Computed values

* CsLi2OsBr8 in P-1: r2SCAN+rVV10 theoretical minimum direct band gap 0.71 eV, theoretical SOC-corrected band gap 0.50 eV
* hafnium palladium aluminum antimonide Hf$_2$Pd$_2$AlSb in I-42d: r2SCAN shear modulus of elasticity 63.2 GPa, Young's modulus (Y) 164 GPa, negative ratio of transverse to axial strain 0.30, mass per unit volume 9.80 g/cm^3, bulk modulus −V(∂P/∂V) 134 GPa, A^U 0.19
* calcium iron copper arsenide Ca$_3$Fe$_2$Cu$_2$As$_4$ in P2/c: r2SCAN net spin moment 0.00 μ_B/atom
* CaBi2RuO6 in C2: r2SCAN shear modulus of elasticity 22.7 GPa, Young's modulus (Y) 60.5 GPa, negative ratio of transverse to axial strain 0.33, mass per unit volume 7.78 g/cm^3, bulk modulus −V(∂P/∂V) 55.2 GPa, A^U 18